First-principles data

Sc<sub>6</sub>TeS<sub>4</sub> (space group #12) was studied in r²SCAN, where its density of states within about 0.4 eV of the Fermi energy equals 0.572 states/eV per atom.
Within r²SCAN+SOC, UAuSb2 (space group P4/nmm) (+3% biaxial strain in the (001) plane, other dimensions held) is found to have a density of states within about 0.4 eV of the Fermi energy of 0.729 states/eV per atom, a maximum local spin moment of 2.425 μ_B and a largest single-atom μ<sub>orb</sub> (magnitude) of 1.840 μ_B.